Q: What does HSE06 give for an Al dopant on a Sn site (site 2 of 3) in Sn3SbBi3 (P-1) (Al doping level: 16.7%)?
A: The density of states within about 0.4 eV of the Fermi energy is 0.431 states/eV per atom.